formula & symmetry & system & functional & remark & result \\
\hline
Au$_{3}$Zn & R-3m & - & PBEsol & - & bulk modulus B 160 GPa \\
RhPtAl$_{2}$ & P4/mmm & -0.75% isotropic strain within the (001) plane & PET-MAD-S 1.6 (machine-learned potential) & without LO-TO splitting & ω$_{max}$(Γ) 393 cm⁻¹ \\